* Al3Rh2Nb in P4/mmm, +1% isotropic strain within the (001) plane: DFT-HSE06 lowest ω_opt(Γ) (< 0 if imaginary) 114.2 cm-1
* AlHg2AgTe4 in I-42m, P = 3 GPa: PET-OMat-S (machine-learned potential) lowest ω_opt(Γ) (< 0 if imaginary) 17.21 cm-1
* SnCrO2 in P63/mmc: DFT-PBEsol lowest ω_opt(Γ) (< 0 if imaginary) 35.72 cm-1
* davemaoite (monocalcium silicate) in Pm-3m, uniaxial strain ∥ [001]: +1%: MACE-MPA-0+D3(BJ) (machine-learned potential) lowest ω_opt(Γ) (< 0 if imaginary) 228.8 cm-1
* Ru2ZrHfSb2 in P-4m2: MACE-MPA-0 (machine-learned potential) lowest ω_opt(Γ) (< 0 if imaginary) 94.50 cm-1
* Mn5Si in Cmmm, P = 4 GPa: DFT-PBEsol lowest ω_opt(Γ) (< 0 if imaginary) 142.1 cm-1
* AuCoP in P4/nmm: WC lowest ω_opt(Γ) (< 0 if imaginary) 45.16 cm-1
* BaGeAs2O8 in C2/m: r2SCAN+D3(BJ) lowest ω_opt(Γ) (< 0 if imaginary) 71.02 cm-1, average ε_∞ 3.133, long-wavelength index of refraction (isotropic average) 1.770
* Sn2Al3CuCa3 in P-62m: PET-OMAD-S (machine-learned potential) lowest ω_opt(Γ) (< 0 if imaginary) 96.11 cm-1
* In3Rh2 in P-3m1, uniaxial strain ∥ [0001]: -1.6%: DFT-HSE06 lowest ω_opt(Γ) (< 0 if imaginary) 104.9 cm-1
* CaBi2HfO6 in R3, -3.6% biaxial strain in the (0001) plane: DFT-HSE06 lowest ω_opt(Γ) (< 0 if imaginary) 73.10 cm-1
* GaMn2B6 in R-3m, lattice parameters set to Al2GaB6 values: DFT-r2SCAN lowest ω_opt(Γ) (< 0 if imaginary) 117.3 cm-1